First-principles data

N-type carriers in orthorhombic CsAgCl₂ was studied in HSE06 with spin–orbit coupling, where its S (600 K, doping 1e+18 cm⁻³) equals -464 uV/K, its S (600 K, doping 1e+19 cm⁻³) equals -270 uV/K and its S (600 K, doping 1e+20 cm⁻³) equals -104 uV/K. Within r²SCAN with spin–orbit coupling, p-type transport in SiO₂ (space group Cc) is found to have a S (600 K, doping 1e+18 cm⁻³) of 802 uV/K, a S (600 K, doping 1e+19 cm⁻³) of 603 uV/K, a S (600 K, doping 1e+20 cm⁻³) of 405 uV/K and a S (600 K, doping 1e+21 cm⁻³) of 207 uV/K. Holes in orthorhombic NaClO4 (space group Cmcm) was studied in HSE06 with spin–orbit coupling (remark: The holes are so heavy that they may hop rather than move in bands, which the calculation assumes), where its S (600 K, doping 1e+18 cm⁻³) equals 867 uV/K, its S (600 K, doping 1e+19 cm⁻³) equals 669 uV/K, its S (600 K, doping 1e+20 cm⁻³) equals 470 uV/K and its S (600 K, doping 1e+21 cm⁻³) equals 273 uV/K. Holes in Ag2InGaO4 (space group P-3m1) was studied in r²SCAN with spin–orbit coupling (remark: The undoped crystal's own electrons and holes change the coefficient by 10 μV/K or more up to 10¹⁸ per cm³ at 600 K and up to 10¹⁹ at 900 K, and the second set's often at heavier doping and lower temperature too. Those values, of which some even have their sign reversed, hang on the gap, and on giving electrons and holes the same relaxation time. r2SCAN usually makes a gap too narrow. HSE06 gives these bands a gap of 1.74 eV), where its S (600 K, doping 1e+18 cm⁻³) equals 803 uV/K, its S (600 K, doping 1e+19 cm⁻³) equals 627 uV/K, its S (600 K, doping 1e+20 cm⁻³) equals 429 uV/K and its S (600 K, doping 1e+21 cm⁻³) equals 230 uV/K. N-type carriers in Cs(NH₃)NH₂ (space group Pnma) was studied in HSE06 with spin–orbit coupling, where its S (600 K, doping 1e+18 cm⁻³) equals -475 uV/K, its S (600 K, doping 1e+19 cm⁻³) equals -280 uV/K and its S (600 K, doping 1e+20 cm⁻³) equals -111 uV/K. N-type carriers in BaPd₂S₄ (space group P2₁/m) was studied in HSE06 with spin–orbit coupling, where its S (600 K, doping 1e+18 cm⁻³) equals -571 uV/K, its S (600 K, doping 1e+19 cm⁻³) equals -374 uV/K, its S (600 K, doping 1e+20 cm⁻³) equals -186 uV/K and its S (600 K, doping 1e+21 cm⁻³) equals -54 uV/K. Within HSE06 with spin–orbit coupling, p-type transport in Lu₂MgGe₂ (space group P4/mbm) is found to have a S (600 K, doping 1e+18 cm⁻³) of 6 uV/K, a S (600 K, doping 1e+19 cm⁻³) of 6 uV/K, a S (600 K, doping 1e+20 cm⁻³) of 5 uV/K and a S (600 K, doping 1e+21 cm⁻³) of 3 uV/K. P-type transport in ordered SiTe₀.₅Se₁.₅ (space group Cm) was studied in HSE06 with spin–orbit coupling, where its S (600 K, doping 1e+18 cm⁻³) equals 700 uV/K, its S (600 K, doping 1e+19 cm⁻³) equals 501 uV/K, its S (600 K, doping 1e+20 cm⁻³) equals 305 uV/K and its S (600 K, doping 1e+21 cm⁻³) equals 120 uV/K.